| Formula | Symmetry | Case | Theory | Remark | Result | expt. |
|---|---|---|---|---|---|---|
| tetragonal V-W-Ru compound VWRu | P4/nmm, no. 129 | (100)-oriented surface, 4.5-Å-thick slab | MGGAC | doubtful | work function 4.08 eV | - |
| rhombohedral Ti-Nb-Al compound Ti3Nb2Al2 | R-3m, no. 166 | (10-11)-oriented surface, 7.6-Å-thick slab | DFT-LDA | - | density of states within about 0.2 eV of the Fermi level 1.383 states/eV per atom | - |
| rhombohedral Ba-Mg-Au-Zn compound BaMgAuZn | R3m, no. 160 | neutral vacancy on the Mg sublattice, 32-atom supercell, elemental reference states | hybrid DFT (HSE06) | doubtful: it includes the strain energy of another functional's geometry | formation energy 0.94 eV | - |
| tetragonal gallium phosphide (GaP) | P42/mnm, no. 136 | (100)-oriented surface, 13.3-Å-thick slab | SevenNet-l3i5+D3(BJ) (machine-learned potential) | - | surface energy 0.65 J/m² | GaP (F-43m): surface energy 2.6 J/m² (single crystal, (100) face, indentation bend fracture) |
| W2Mo3 | - | (110) film, about 9 Å thick | DFT (PBEsol) | - | work function 4.81 eV | - |
| monoclinic Sr6Te4SSe | C2/m, no. 12 | - | DFT (PBEsol) | - | hole mass (harmonic mean over directions) 0.367 m_e; energy of mixing from Sr6S5Se and Sr6Te5Se in the C2/m structure 22.09 meV/atom | - |
| rhombohedral CrTlC2O6 | R-3, no. 148 | neutral vacancy on the O sublattice, supercell of 30 atoms | DFT (PBEsol) | - | net spin moment of the cell 9 μB; largest spin moment on one atom 2.546 μB | - |
| triclinic Cu2HPS4 | P1, no. 1 | - | DD-r2SCANH | - | theoretical band gap 2.36 eV | - |
| rhombohedral LaCaPTe | R3m, no. 160 | (11-20)-oriented surface, 15.1-Å-thick slab | HSE12 | - | ionization potential 4.42 eV | - |
| rhombohedral Pd-Ni compound Pd5Ni | R32, no. 155 | (10-10)-oriented surface, 4.0-Å-thick slab | hybrid DFT (HSE06) | - | work function 4.43 eV | - |
| monoclinic W-Pt-Ni compound W2Pt4Ni3 | C2/m, no. 12 | - | hybrid DFT (HSE06) | doubtful: it includes the strain energy of another functional's geometry | formation energy -0.25 eV per atom | - |
| monoclinic Ca-Pd-Au compound CaPdAu | C2/m, no. 12 | neutral Au-on-Ca antisite, supercell of 36 atoms | DFT (r2SCAN) | - | density of states within about 0.4 eV of the Fermi level 0.330 states/eV per atom | - |
| monoclinic Cu2NaKRb2As2 | Pm, no. 6 | - | DFT (r2SCAN) | - | theoretical band gap 1.19 eV | - |
| orthorhombic hafnium niobium phosphide (HfNb2P) | Cmcm, no. 63 | (010)-oriented surface, 4.9-Å-thick slab | hybrid DFT (HSE06) | - | theoretical band gap 0.00 eV | - |
| cubic Ir-Rh-Zn-Sn compound IrRhZnSn | F-43m, no. 216 | (110)-oriented surface, 8.8-Å-thick slab | DFT-LDA | doubtful: it includes the strain energy of another functional's geometry | surface energy 1.63 J/m² | - |
| orthorhombic tantalum tungsten molybdenum phosphide (TaWMoP3) | Pmm2, no. 25 | - | optB88-vdW | - | density of states within about 0.4 eV of the Fermi level 0.374 states/eV per atom | - |